Q: What does PBE+D3(BJ) give for LiInO<sub>2</sub> (space group #129) ((001)-plane biaxial strain: -0.75%) (remark: doubtful)?
A: The static dielectric constant ε<sub>0</sub> is 42.8.

Task: estimate the DFT (PBE) result for K4SnS4 (space group P-43m).
Answer: static dielectric constant ε<sub>0</sub> 10.3